[PBEsol] AlCuNi6 (P4/mmm, No. 123), Zn-on-Cu substitution, 1 in every 4 substituted: density of states within about 0.4 eV of the Fermi level = 1.098 states/eV per atom, spin polarisation near the Fermi level = -33.86 %, net spin moment of the cell = 8.398 μB, largest spin moment on one atom = 0.419 μB
[r2SCAN+D4] Cd3SeTe2 (Imm2, No. 44), (010) slab, film 20.6 angstroms in thickness: electron affinity = 4.33 eV
[PBEsol] Pd2NiSb4 (Cm, No. 8): density of states within about 0.4 eV of the Fermi level = 0.476 states/eV per atom, energy of mixing from Ni3Sb4 and Pd3Sb4 in the C2/m structure = 12.85 meV/atom
[PBE+D3(BJ)] CuAl2S4 (R3m): formation energy = -0.83 eV per atom
[PBEsol] Zr2N (P4_2/mnm, No. 136), (100) slab, film 5.4 angstroms in thickness: density of states within about 0.2 eV of the Fermi level = 1.295 states/eV per atom
[PBEsol] Zn2PBr (R3m, No. 160): lattice constant a = 3.967 Å, lattice constant c = 20.45 Å
[TPSS] As2Se3 (C2/m): calculated widest gap near the Fermi level = 0.564 eV, calculated gap between filled and empty levels = 0.564 eV; vs measured: As2Se3 (phase not stated): optical gap 1.78 eV (single crystal, 298 K, photon energy where absorption coefficient is 100 cm-1)
[PBEsol+D3] Sn3Se2S4 (P-1, No. 2): hole mass (harmonic mean over directions) = 0.671 m_e